Computed values

periclase (magnesia), Mg-site B, global-minimum configuration found for each charge state | HSE06 (remark: not checked against measurements) | ΔE^f (q = +1, E<sub>F</sub> = E<sub>v</sub>, hydrostatic, ΔV/V<sub>0</sub> = -1.5%): 51 meV | ΔE^f (q = +1, E<sub>F</sub> = E<sub>v</sub>, hydrostatic, ΔV/V<sub>0</sub> = +1.5%): -58 meV | change in defect formation energy at -2% biaxial strain in the (001) plane, most favorable orientation, charge state +1, Fermi level at the VBM: 111 meV | change in defect formation energy at +2% biaxial strain in the (001) plane, most favorable orientation, charge state +1, Fermi level at the VBM: -113 meV | change in defect formation energy at -1% strain under uniaxial stress along [110] for charge state +1, most favorable orientation, Fermi level at the VBM: 31 meV | change in defect formation energy at +1% strain under uniaxial stress along [110] for charge state +1, most favorable orientation, Fermi level at the VBM: -4 meV